Computed values

Crystal  System  Theory  Remark  Result
slab model of the tetragonal HfO₂ (101) surface (P42/nmc, free-standing, 6 cation layers)  indexing cell 3.6 × 3.6 × 5.2 Å, adsorbates: none, defects per 45 Å² cell: 2 Lu_Hf and 1 V_O, dopant location: middle layers  r2SCAN+rVV10  not checked against measurements; includes the doped film's leaving its phase  average effective coordination number of Lu 6.75; mean Lu bond distance 2.219 Å; ⟨q_Bader⟩ of Lu 2.13 e; minimum distance between lutetium atoms 4.99 Å; d_min(Lu–V_O) 2.21 Å; average change in bond vectors far from the dopants 0.53 Å
Co(CH₃CH(CH₃)NCHCNCH(CH₃)CH₃) adsorbed on Si-terminated CoSi₂(111)  -  RPBE//rev-vdW-DF2  the same calculation in rev-vdW-DF2 missed its lab check  E_form using solid Co and CH₄, NH₃ and H₂ gases as references 8.61 eV